DFT results

aluminum diboride (AlB2), slab model of the (11-20) surface, thickness: approx. 8 Å by LDA → mean density of states in a window of roughly ±0.2 eV centred on E_F 0.176 states/eV per atom
In4GaP5 [Imm2], (100) surface, 4.1 Å film by r2SCAN → CBM depth below vacuum 3.6 eV